PbCuVO4(OH) (space group Pnma) by r²SCAN → shortest O–H bond length 0.99 angstrom, shortest V–O bond length 1.68 angstrom, shortest Cu–O bond length 1.94 angstrom, shortest Pb–O bond length 2.48 angstrom
Li2Te2O5 (space group P21/c) by r2SCAN+rVV10 → shortest Te–O bond length 1.86 angstrom, shortest Li–O bond length 1.93 angstrom
Mg₂AgAu (space group P4/mmm, no. 123) by r²SCAN → shortest Mg–Ag bond length 2.84 angstrom, shortest Mg–Au bond length 2.84 angstrom
Ca₂Ir₂In₃Al (space group Cm, no. 8) by r²SCAN → shortest Ir–Al bond length 2.55 angstrom, shortest Ir–In bond length 2.71 angstrom, shortest Ca–Ir bond length 2.90 angstrom
Co₃Ni (space group R3̄m, no. 166) by r²SCAN → shortest Co–Co distance 2.47 angstrom, shortest Ni–Ni distance 2.47 angstrom
La₆RhAl₂ (space group P6̄2m, no. 189) by r²SCAN → shortest La–Rh bond length 2.92 angstrom, shortest La–Al bond length 3.35 angstrom
Ta₆V₃Fe₃C₂ (space group Imm2, no. 44) by r²SCAN → shortest Ta–C bond length 2.16 angstrom, shortest V–Fe bond length 2.42 angstrom, shortest Fe–Fe distance 2.47 angstrom
RbKPuCl₆ (space group P3̄1c, no. 163) by r2SCAN+rVV10 → shortest Pu–Cl bond length 2.60 angstrom, shortest K–Cl bond length 3.11 angstrom, shortest Rb–Cl bond length 3.24 angstrom
Zn₃Ga₅ (space group R3̄m, no. 166) by r²SCAN → shortest Ga–Ga distance 2.68 angstrom, shortest Zn–Ga bond length 2.68 angstrom
C₁₅H₈Cl₅NO (space group P1̄, no. 2) by r2SCAN+rVV10 → shortest C–H bond length 1.08 angstrom, shortest C–N bond length 1.15 angstrom, shortest C–O bond length 1.36 angstrom, shortest C–C distance 1.39 angstrom, shortest C–Cl bond length 1.71 angstrom
KTl(SeH)₂ (space group I4/m, no. 87) by r²SCAN → shortest H–Se bond length 1.48 angstrom, shortest Tl–Se bond length 3.28 angstrom, shortest K–Se bond length 3.38 angstrom
Y₂PtGe₂ (space group P4/mbm, no. 127) by r²SCAN → shortest Ge–Ge distance 2.60 angstrom, shortest Pt–Ge bond length 2.60 angstrom, shortest Y–Ge bond length 2.88 angstrom
AgZnGa₂ (space group P4/mmm, no. 123) by r²SCAN → shortest Ag–Zn bond length 2.84 angstrom, shortest Ga–Ga distance 2.84 angstrom
SrCaPd₂ (space group P4/mmm, no. 123) by r²SCAN → shortest Ca–Pd bond length 3.01 angstrom, shortest Sr–Pd bond length 3.25 angstrom
Ti₈Co₂PdSb₄ (space group I4̄2m, no. 121) by r²SCAN → shortest Co–Co distance 2.47 angstrom, shortest Ti–Co bond length 2.52 angstrom, shortest Pd–Sb bond length 2.62 angstrom
Cs₂RuF₆ (space group I4/mmm, no. 139) by r²SCAN → shortest Ru–F bond length 1.89 angstrom, shortest Cs–F bond length 3.19 angstrom
Mg4Ag2Au3 (space group C2/m) by r²SCAN → shortest Mg–Au bond length 2.77 angstrom, shortest Mg–Ag bond length 2.79 angstrom
Cu₂MgSnTe₄ (space group I4̄2m, no. 121) by r2SCAN+rVV10 → shortest Cu–Te bond length 2.57 angstrom, shortest Mg–Te bond length 2.79 angstrom, shortest Sn–Te bond length 2.79 angstrom
Cu₅NiCl₁₂ (space group C2/m, no. 12) by r2SCAN+U+rVV10 → shortest Cu–Cl bond length 2.28 angstrom, shortest Ni–Cl bond length 2.35 angstrom
K₂Os(OH)₆ (space group P1̄, no. 2) by r²SCAN → shortest O–H bond length 0.98 angstrom, shortest Os–O bond length 2.00 angstrom, shortest K–O bond length 2.67 angstrom
KCu₄(PO₄)₃ (space group P1̄, no. 2) by r²SCAN → shortest P–O bond length 1.50 angstrom, shortest Cu–O bond length 1.88 angstrom, shortest K–O bond length 2.69 angstrom
Pr₄O₄(AsO₄)Br (space group P4₂/m, no. 84) by r²SCAN → shortest As–O bond length 1.68 angstrom, shortest Pr–O bond length 2.33 angstrom, shortest Pr–Br bond length 3.40 angstrom
Ba3CaLa2Cu6O13 (space group Cm) by r2SCAN+U → shortest Cu–O bond length 1.81 angstrom, shortest Ca–O bond length 2.42 angstrom, shortest La–O bond length 2.42 angstrom, shortest Ba–O bond length 2.77 angstrom
BaFeIrAs2 (space group I-4m2) by r²SCAN → shortest Fe–As bond length 2.45 angstrom, shortest Ir–As bond length 2.45 angstrom, shortest Ba–As bond length 3.42 angstrom